First-principles data

| crystal | symmetry | method | result |
|---|---|---|---|
| GePd2Si | P21/m | r²SCAN | stiffness coefficient c11 225 GPa; stiffness coefficient c12 125 GPa; stiffness coefficient c13 102 GPa; stiffness coefficient c22 171 GPa; stiffness coefficient c23 130 GPa; stiffness coefficient c33 214 GPa |
| Ce2O7U2 | Fd-3m | r2SCAN+U | closest U–O contact distance 2.25 Å; closest Ce–O contact distance 2.41 Å |
| Sc6InGa | P4/mmm | r²SCAN | σ_abs/V for a small spherical nanoparticle in water at λ = 400–700 nm 24 μm²/μm³; σ_abs/V for a small spherical nanoparticle in water at λ = 700–1350 nm 5.2 μm²/μm³ |
| Ca3Rh6Si5 | Pmmn | r²SCAN | closest Rh–Si contact distance 2.29 Å; closest Ca–Si contact distance 2.88 Å; closest Ca–Rh contact distance 2.97 Å |